DFT results

1. Zr8Au [I4/mmm], (100) surface, 9.5 Å film: EAM (force field) γ_surf 1.5 J/m^2
2. potassium tantalate [R3̄], (112̄0)-oriented surface, film 10.9 angstroms in thickness: rev-vdW-DF2 (remark: doubtful: it includes the strain energy of another functional's geometry) γ_surf 0.7 J/m^2
3. Ti₄Co₅Cu [P4/mmm], (110)-oriented surface, film 8.4 angstroms in thickness: r2SCAN γ_surf 2.0 J/m^2
4. La₃Au₂Si₄ [C2/m], (110)-oriented surface, film 7.9 angstroms in thickness: WC (remark: doubtful: it includes the strain energy of another functional's geometry) γ_surf 1.2 J/m^2
5. SrCa₂Au [Pnma], (010)-oriented surface, film 9.9 angstroms in thickness: PET-MAD-S 1.6 (machine-learned potential) γ_surf 0.5 J/m^2
6. CsCrVCl₆ [P312], (112̄0)-oriented surface, film 6.2 angstroms in thickness: PET-OMat-S (machine-learned potential) γ_surf 0.2 J/m^2
7. CaInBr₃ [Cmcm], (110)-oriented surface, film 8.0 angstroms in thickness: PBEsol γ_surf 0.2 J/m^2
8. HfPd₂Cu [I4/mmm], (100)-oriented surface, film 7.9 angstroms in thickness: HISS+SOC (remark: doubtful: it includes the strain energy of another functional's geometry) γ_surf 2.0 J/m^2